First-principles data

Task: estimate the r2SCAN result for Ti substituting for Fe (site 2 of 2) in FeSi2 (Cmce) (1 in 8).
Answer: substitution energy 2.00 eV

Task: estimate the HSE06 result for Ga at the Zn position (GaZn) (next to 1 Se and 3 Te) in HgZn$_{3}$SeTe$_{3}$ (Amm2, no. 38) (substituted fraction x = 1/12) (remark: doubtful: it includes the strain energy of another functional's geometry).
Answer: substitution energy 1.22 eV

Task: estimate the PBEsol result for Al at the In position (AlIn) (site 2 of 2) in In$_{4}$Ga$_{2}$P$_{3}$Sb$_{3}$ (P1, no. 1) (substituted fraction x = 1/8).
Answer: substitution energy -0.31 eV

Task: estimate the r2SCAN+rVV10 result for Nb at the Ti position (NbTi) in Ti$_{2}$IrRhCo$_{2}$Al$_{2}$ (P$\bar{4}$m2, no. 115) (substituted fraction x = 1/8) (remark: doubtful: it includes the strain energy of another functional's geometry).
Answer: substitution energy 1.02 eV

Q: What does HSE06 give for Sn substituting for In (site 4 of 4) in In4AlAsSb4 (P1) (1 in 12) (remark: doubtful: it includes the strain energy of another functional's geometry)?
A: The substitution energy is 0.95 eV.

Q: What does PET-OMat-S (machine-learned potential) give for Cd substituting for Ti in C15 TiCo2 (Fd-3m) (1 in 8)?
A: The substitution energy is 1.45 eV.

Task: estimate the PBEsol result for Mo substituting for Sn in Ta3Sn (Pm-3n) (1 in 8).
Answer: substitution energy -0.11 eV

Task: estimate the PBEsol result for Zn at the Li position (ZnLi) in LiCd$_{2}$GaSe$_{4}$ (I$\bar{4}$, no. 82) (substituted fraction x = 1/4).
Answer: substitution energy 1.87 eV

Q: What does r2SCAN+rVV10 give for Se at the Cl position (SeCl) (site 2 of 4) in GaAlCl$_{4}$ (P2$_{1}$/c, no. 14) (substituted fraction x = 1/16)?
A: The substitution energy is 2.39 eV.

Task: estimate the HSE06 result for Se at the Sb position (SeSb) in GaAlSb$_{2}$ (C222, no. 21) (substituted fraction x = 1/16) (remark: doubtful: it includes the strain energy of another functional's geometry).
Answer: substitution energy -0.39 eV

Q: What does MACE-MPA-0 (machine-learned potential) give for Hf substituting for Ti in TiNi2Si6 (P-3m1) (1 in 4)?
A: The substitution energy is -0.09 eV.

Task: estimate the HSE06 result for W substituting for Zr in Zr2GaSb3 (P-4m2) (1 in 8) (remark: doubtful: it includes the strain energy of another functional's geometry).
Answer: substitution energy 2.89 eV

Q: What does LDA give for S at the O position (SO) (next to 2 B) in YBO$_{2}$Se (Cmc2$_{1}$, no. 36) (substituted fraction x = 1/12) (remark: doubtful: it includes the strain energy of another functional's geometry)?
A: The substitution energy is 4.33 eV.

Task: estimate the PET-MAD-S 1.6 (machine-learned potential) result for In at the Zn position (InZn) (9-fold site) in LaRh$_{2}$Zn$_{5}$ (Immm, no. 71) (substituted fraction x = 1/20).
Answer: substitution energy -0.09 eV

Task: estimate the PBEsol+D3 result for Si substituting for P in GaAlPAs (P3m1) (1 in 9) (remark: doubtful: it includes the strain energy of another functional's geometry).
Answer: substitution energy 2.10 eV

Task: estimate the LDA result for Ti substituting for Sc in ScCu2Si2 (I4/mmm) (1 in 5) (remark: doubtful: it includes the strain energy of another functional's geometry).
Answer: substitution energy 1.19 eV

Task: estimate the r2SCAN result for Cd at the Ag position (CdAg) (9-fold site) in α-MgAgSb (substituted fraction x = 1/8) (remark: doubtful: a label or description may not fit the structure that was computed).
Answer: substitution energy 0.73 eV

Task: estimate the PBEsol result for Hg at the Ag position (HgAg) (6-fold site) in Ag$_{2}$S (Cmcm, no. 63) (substituted fraction x = 1/16).
Answer: substitution energy 0.68 eV

Task: estimate the MACE-MPA-0 (machine-learned potential) result for P at the N position (PN) in L-Mg$_{2}$NF (substituted fraction x = 1/10).
Answer: substitution energy 2.06 eV

Task: estimate the PBEsol result for Ta substituting for Sc in ScTe (P63/mmc) (1 in 16) (remark: doubtful: two programs disagree under PBEsol).
Answer: substitution energy 3.16 eV

Q: What does LDA give for As at the Se position (AsSe) (site 1 of 4) in Sn$_{3}$Ge$_{5}$Se$_{5}$Te$_{3}$ (Cm, no. 8) (substituted fraction x = 1/10) (remark: doubtful: it includes the strain energy of another functional's geometry)?
A: The substitution energy is 1.15 eV.

Q: What does PET-OMat-S (machine-learned potential) give for Ga at the Cd position (GaCd) in Mg$_{3}$CdO$_{4}$ (Pmn2$_{1}$, no. 31) (substituted fraction x = 1/4)?
A: The substitution energy is -0.73 eV.

Task: estimate the r2SCAN+D3(BJ) result for Ge at the P position (GeP) in TiP$_{2}$O$_{6}$F$_{2}$ (P$\bar{3}$, no. 147) (substituted fraction x = 1/6).
Answer: substitution energy 5.08 eV

Q: What does r2SCAN give for Te substituting for Sb (next to 3 Al and 1 Ga) in GaAl3Sb4 (Pmm2) (1 in 16)?
A: The substitution energy is 0.68 eV.

Task: estimate the PBEsol result for Bi at the Te position (BiTe) in HfSnS$_{2}$Te$_{2}$ (Imma, no. 74) (substituted fraction x = 1/8).
Answer: substitution energy 0.83 eV

Q: What does MACE-MPA-0 (machine-learned potential) give for Ni at the Pd position (NiPd) (next to 2 Cr, 8 Pd and 2 Zn) in CrPd$_{6}$Zn (Pmmm, no. 47) (substituted fraction x = 1/24)?
A: The substitution energy is 0.27 eV.

Task: estimate the PBEsol result for Bi at the vanadium position ($\mathrm{Bi_{V}}$) (site 2 of 3) in V$_{3}$SnO$_{8}$ (P2, no. 3) (substituted fraction x = 1/6).
Answer: substitution energy 3.59 eV

Q: What does LDA give for In at the Pb position (InPb) in pyrite-type PbO$_{2}$ (substituted fraction x = 1/8) (remark: doubtful: the pseudopotential, basis or grid may have caused an error)?
A: The substitution energy is -0.11 eV.

Task: estimate the r2SCAN result for Te at the Se position (TeSe) in Cd$_{4}$AsSe$_{2}$I (I$\bar{4}$2m, no. 121) (substituted fraction x = 1/8).
Answer: substitution energy 0.38 eV

Q: What does PET-OMat-S (machine-learned potential) give for Fe at the Al position (FeAl) in CoPtNiAl (Cm, no. 8) (substituted fraction x = 1/9)?
A: The substitution energy is 0.60 eV.

Q: What does r2SCAN+SOC give for Ag at the In position (AgIn) (site 1 of 2) in PtPd$_{12}$In$_{3}$ (P4/mmm, no. 123) (substituted fraction x = 1/6) (remark: doubtful: it includes the strain energy of another functional's geometry)?
A: The substitution energy is 1.85 eV.

Q: What does r2SCAN-L give for Cd substituting for Al (next to 8 Al, 2 Nb, 1 Ta and 1 W) in TaNbWAl9 (Fmm2) (1 in 27) (remark: doubtful: it includes the strain energy of another functional's geometry)?
A: The substitution energy is 1.03 eV.